Computed values

an isolated pair of neutral Cr and Sr atoms, lowest electronic state found by scalar-relativistic r2SCAN => energy of the next electron configuration found above the lowest (0.3 Å apart) 0.89 eV, energy of the next electron configuration found above the lowest (0.35 Å apart) 0.55 eV, energy of the next electron configuration found above the lowest (0.4 Å apart) 0.30 eV, energy of the next electron configuration found above the lowest (0.45 Å apart) 0.69 eV, energy of the next electron configuration found above the lowest (0.5 Å apart) 0.78 eV, energy of the next electron configuration found above the lowest (1 Å apart) 0.19 eV